First-principles data

| crystal | symmetry | system | method | remark | net spin within the atom's Voronoi cell [electrons] |
|---|---|---|---|---|---|
| C-type yttrium oxide | - | Zn incorporated on the Y sublattice, charge +2, spin 3/2, on the Y site with 6 O at a mean 2.28 Å, about C3 symmetry, nucleus: Y with 6 O at 2.21 to 2.36 Å, 2.31 Å from the atom with the most spin, mean of 3 alike | r2SCAN on HSE06 geometries | a lower, rearranged state exists; the ground state is unsure | -0.009 |
| hafnium oxide | No. 29 | pair made of a missing O atom and C incorporated on the O sublattice, charge +1, spin 1/2, on the O site with 4 Hf at a mean 2.18 Å and the O site with 4 Hf at a mean 2.18 Å, about C1 symmetry, nucleus: Hf with 6 O at 1.99 to 2.84 Å and 1 C at 2.15 Å, 2.15 Å from the atom with the most spin | PBEsol on HSE06 geometries | this charge is never the stable one; the electron may be partly the host's own | 0.009 |